We ran r²SCAN on YMg4Cu (Pmma) and found that its field gradient Vzz (Y) is 4.24 ×10²¹ V/m², its field gradient's asymmetry (Y) is 0.45, its field gradient Vzz (Cu) is 0.76 ×10²¹ V/m², its field gradient's asymmetry (Cu) is 0.52, its quadrupole coupling size (Cu) is 4.04 MHz and its highest NQR line (Cu) is 2.11 MHz.
When tetragonal Co$_{5}$GaAl$_{2}$B$_{2}$ (P4/mbm, No. 127) is calculated with r²SCAN, the field gradient Vzz (Ga) is 1.66 ×10²¹ V/m², the field gradient's asymmetry (Ga) is 0.00, the quadrupole coupling size (Ga) is 6.88 MHz, the highest NQR line (Ga) is 3.44 MHz, the field gradient Vzz (Al) is 1.03 ×10²¹ V/m² and the field gradient's asymmetry (Al) is 0.62.